Simulation summary

Cs2SrAu4 [Pbam]; GGA-PBE; calculated band gap: 0.00 eV
cadmium diarsenide [I4122]; r2SCAN+rVV10; shear modulus: 22 GPa; Young's modulus: 57 GPa
Li4Fe3F12 [P312]; r2SCAN+U (remark: the magnetic order is undecided); net magnetic moment: 0.00 μB per atom
Ni8P [I4/mmm]; GGA-PBE; largest atomic moment: 0.39 μB; magnetisation: 0.32 T; size of the spin polarisation at Fermi level: 49 %; lead of parallel spins over the best other order: 9 meV per magnetic atom
PdTl5Pb2 [I4/m]; r²SCAN; density: 11.27 g/cm³; cohesive energy: 2.57 eV/atom; states at Fermi level: 0.488 per eV per atom
VNiB [Cmcm]; r²SCAN; volume: 9.5 Å³ per atom
cubic zinc monosulfide; HSE; calculated least direct gap: 3.38 eV [observed: band gap 3.8 eV (zincblende, direct)]
CsCaP [P4/nmm]; GGA-PBE; formation energy: -0.82 eV per atom
Lu3Ta2N6 [I4/mmm]; r²SCAN; volume: 13.2 Å³ per atom
LiAg2NbSe4 [P-42m]; HSE; calculated least direct gap: 2.11 eV
NaBaRh [Cmcm]; r2SCAN+rVV10 (remark: the magnetic order is undecided); largest atomic moment: 0.25 μB; magnetisation: 0.00 T; size of the spin polarisation at Fermi level: 0.0 %; lead of parallel spins over the best other order: -1 meV per magnetic atom
KFeOF2 [Imma]; r2SCAN+U; calculated band gap: 2.88 eV
MnFeGaS4 [I-4]; r²SCAN; volume: 21.4 Å³ per atom
La2ThAl3 [Cmcm]; r²SCAN; calculated band gap: 0.00 eV
LaBiBr6 [R3]; GGA-PBE; net magnetic moment: 0.00 μB per atom
NaBa2Fe3O9 [P63/mmc]; r2SCAN+U; largest atomic moment: 3.85 μB; magnetisation: 0.00 T; lead of parallel spins over the best other order: -9.3 meV per magnetic atom